First-principles data

- NbWMo4 (Cmm2): DFT (PBEsol) average DOS within approximately ±0.2 eV of the Fermi level 0.505 states/eV per atom, Voigt–Reuss–Hill shear modulus 118.6 GPa, Hill Young's modulus EH 310.1 GPa, ν_VRH 0.307, polycrystalline longitudinal elastic wave velocity vl 6.056 km/s, polycrystalline shear wave velocity 3.193 km/s
- (10-10) FeCoSi surface (P-62m), t_film = 20.3 Å: HSE06 hybrid DFT average DOS within approximately ±0.2 eV of the Fermi level 0.172 states/eV per atom, DOS spin polarization near EF 31.38 %, maximum local spin moment 3.133 μB
- (100) InSn3 surface (I4/mmm), t_film = 9.3 Å: HSE06 hybrid DFT average DOS within approximately ±0.2 eV of the Fermi level 0.473 states/eV per atom
- (10-11) MnSn surface (P6/mmm), t_film = 7.4 Å: HSE06 hybrid DFT average DOS within approximately ±0.2 eV of the Fermi level 0.299 states/eV per atom, DOS spin polarization near EF -21.28 %, maximum local spin moment 4.319 μB